DFT results

According to TPSS, NbCu2 in P6/mmm has a formation energy per atom of 0.00 eV per atom. According to DFT (LDA), Zr4SnC2Sb in P-6m2 (remark: doubtful: it includes the strain energy of another functional's geometry) has a formation energy per atom of -0.89 eV per atom. According to SCAN+rVV10, RhCo3P in Pm-3m has a formation energy per atom of 0.52 eV per atom. At the DFT (r2SCAN) level, InBSbAs in Pmm2 shows a formation energy per atom of 0.23 eV per atom. At the SevenNet-0 (machine-learned potential) level, VMn2Ge in P4/mmm (remark: doubtful: it relaxed to a cell whose proportions differ from the given one's by over 8%) shows a formation energy per atom of -0.22 eV per atom. According to vdW-DF, MoIr3Pt4 in I4/mmm (remark: doubtful: it includes the strain energy of another functional's geometry) has a formation energy per atom of -0.01 eV per atom. According to DFT (r2SCAN), Rb2TlLuCl6 in P4/mmm has a formation energy per atom of -2.02 eV per atom. At the hybrid DFT (HSE06) level, LaAuSb in P63/mmc (remark: doubtful: it includes the strain energy of another functional's geometry) shows a formation energy per atom of -1.13 eV per atom.